First-principles data

formula	symmetry	system	method	remark	result
CoNi4	Immm	lattice parameters set to RuNi4 values	DFT-r2SCAN	-	calculated bandgap energy 0.00 eV
FrCrS2	R-3m	tetrahedral spin order	DFT-PBEsol	-	largest single-site spin moment (m_max) 2.640 μB; relative energy (ferromagnetic start = 0) 64.76 meV per Cr atom
Ni2B3	P63/mmc	-	MACE-MPA-0 (machine-learned potential)	doubtful: it relaxed to a cell whose proportions differ from the given one's by over 8%; without LO-TO splitting	highest phonon wavenumber at q = 0 (without LO–TO splitting) 549 1/cm
RhCo3Ni2Pt6	I4/mmm	-	DFT-r2SCAN	-	calculated bandgap energy 0.00 eV
Li7Mn5O12	P2/m	-1% biaxial strain in the (100) plane	DFT-r2SCAN	doubtful: the run may have ended in a false, metastable or unconverged electronic or spin state	electronic DOS in a window of about ±0.4 eV centered on the Fermi energy 0.413 states/eV per atom; spin polarization near the Fermi level 64.23 %; largest single-site spin moment (m_max) 3.695 μB
Y4IrNi3	I4/mmm	-	DFT-PBEsol	-	stiffness matrix element C33 159.2 GPa; stiffness matrix element C44 39.84 GPa; VRH Poisson's ratio 0.331; polycrystalline P-wave velocity 4.446 km s⁻¹; transverse elastic wave velocity in the polycrystal 2.235 km s⁻¹; θD from the mean sound velocity 280.7 K
ScMnRuGe2	I-4m2	-	OFR2	-	electronic DOS in a window of about ±0.2 eV centered on the Fermi energy 0.342 states/eV per atom; spin polarization near the Fermi level 30.55 %; largest single-site spin moment (m_max) 2.880 μB
TiVO4	I-4m2	-	AM05	-	V/N 11.0 Å^3/atom
NiPd5C2	C2	-	r2SCAN+rVV10	-	V/N 12.4 Å^3/atom
Co2SbO6	P-31m	-	DFT-r2SCAN	-	magnetization M 0.11 μB/atom
C7H8O2Te	P-1	+1.5% axial strain along [010] at fixed cross-section	HSEsol	doubtful: a control may not isolate what it is meant to, or may not be quite as described	calculated min. direct gap 2.979 eV
Zr3AlC	Pm-3m	-	DFT-PBEsol	-	lowest optical phonon frequency at Γ (imaginary shown as negative) 179.2 1/cm
Au2CuSb4	R-3m	-	DFT-r2SCAN	-	electronic DOS in a window of about ±0.2 eV centered on the Fermi energy 0.411 states/eV per atom
Sr2PbSb2	Cmc21	-	DFT (LDA)	doubtful: it includes the strain energy of another functional's geometry	ΔEf -0.76 eV per atom
Ba2InP2	Cmc21	(001)-plane biaxial strain: +1%	DFT-r2SCAN	-	first-shell P bond distance (max.) 2.676 Å; perpendicular strain ε⊥ along the (001) normal -0.897 %
YPdMn	Pmma	-	DFT-PBEsol	not the ground state; doubtful	electronic DOS in a window of about ±0.2 eV centered on the Fermi energy 0.782 states/eV per atom; Voigt–Reuss–Hill shear modulus 37.55 GPa; modulus of elasticity (Hill average) 101.5 GPa; VRH Poisson's ratio 0.351; polycrystalline P-wave velocity 4.676 km s⁻¹; transverse elastic wave velocity in the polycrystal 2.238 km s⁻¹